Computed values

- LaTa₂Ni₉ in R3̄m: r²SCAN product of resistivity and electron mean free path along the least favourable axis 20.0 ×10⁻¹⁶ Ω m²
- LuNi₄As₂ in P4₂/mnm: r²SCAN zz component of the Lu electric-field-gradient tensor in its principal axis system -5.67 ×10²¹ V/m², EFG asymmetry (Lu) 0.19, Lu quadrupolar coupling constant CQ (absolute value) 479 MHz, max. NQR freq. (Lu) 102 MHz, zz component of the Ni electric-field-gradient tensor in its principal axis system -1.38 ×10²¹ V/m², EFG asymmetry (Ni) 0.15
- TaRuB in Pbam: r²SCAN NN B–B separation 1.86 Å, closest Ru–B contact distance 2.21 Å, closest Ta–B contact distance 2.32 Å
- SnTaSe₂ in C2: r²SCAN avg. Bader vol. (Sn) 30.4 Å3, avg. Bader vol. (Ta) 13.9 Å3, avg. Bader vol. (Se) 25.8 Å3
- ZrNb₂Si in Cmcm: r²SCAN product of resistivity and electron mean free path along the least favourable axis 22.3 ×10⁻¹⁶ Ω m²
- Y₂Pd₂In in P4/mbm: r²SCAN (remark: metallic, and in good metals electrons carry most of the heat) electronic thermal conductivity κe at 300 K estimated using the Wiedemann-Franz law 19 W/(m K), Pugh's ductility index (B/G) 2.59, speed of sound (longitudinal) 4.27 km s⁻¹, speed of sound (transverse waves) 2.16 km s⁻¹, vm 2.42 km s⁻¹, characteristic Debye temperature Θ 257 K, minimum phonon thermal conductivity 0.61 W/(m K)
- Ca3USc2As6 in C2/m: r²SCAN shifted to the HSE06 gap theoretical absorption threshold measured from the band-gap energy 0.13 eV, direct optical absorption onset E_onset at 10 μm⁻¹ 1.85 eV, linear absorption coefficient (direct transitions, 589 nm) 23 per μm, ideal solar cell efficiency for a 0.5 μm thick absorber with direct absorption only 28.6 %
- hcp copper: r²SCAN E_f 0.0 eV/atom
- Ga₄SnBi in F4̄3m: r²SCAN imaginary part of the interband dielectric function at 0.5 eV 248, imaginary part of the interband dielectric function at 0.75 eV 110, imaginary part of the interband dielectric function at 1 eV 95, imaginary part of the interband dielectric function at 1.25 eV 50, imaginary part of the interband dielectric function at 1.5 eV 46, imaginary part of the interband dielectric function at 2 eV 20
- La₂OS₂ in P2₁/c: r²SCAN Pugh's ductility index (B/G) 2.24, speed of sound (longitudinal) 4.97 km s⁻¹, speed of sound (transverse waves) 2.63 km s⁻¹, vm 2.94 km s⁻¹, characteristic Debye temperature Θ 308 K, minimum phonon thermal conductivity 0.71 W/(m K)
- K₄MgW₃O₁₂ in P1̄: r²SCAN electron effective mass me* at 6° to [101̄] 1.1 m0, electron effective mass me* at 9° to [11̄1] 1.3 m0, electron effective mass me* at 16° to [111] 1.6 m0
- Y₄Mg in I4/mmm: r²SCAN reflection dip wavelength λ_dip 660 nm, dip reflectance 46 %
- Y₂Ni₃ZnGa₄ in P4̄m2: r²SCAN average volume per atom 16 A^3/atom
- K₂U₃TaO₁₂ in C2/m: HSE theoretical minimum vertical gap between the valence and conduction bands 2.91 eV
- L21 Fe₂TaAl: r²SCAN bulk modulus B0 239 GPa
- GdFeON in Pca2₁: r²SCAN zz component of the O electric-field-gradient tensor in its principal axis system 1.23 ×10²¹ V/m², EFG asymmetry (O) 0.40, O quadrupolar coupling constant CQ (absolute value) 0.764 MHz, max. NQR freq. (O) 0.222 MHz, zz component of the N electric-field-gradient tensor in its principal axis system -0.93 ×10²¹ V/m², EFG asymmetry (N) 0.50